DFT results

crystal; symmetry; system; theory; remark; result
Cd8Zn8SbSe11Te4; Fmm2; -; r2SCAN+D3(BJ); doubtful; maximum spin magnetic moment on a single atom 0.036 μB
Pt3SSe2Te3; P3m1; 2D slab, thickness of 2 layers; PBE+D3(BJ); -; cleavage energy 0.85 J/m^2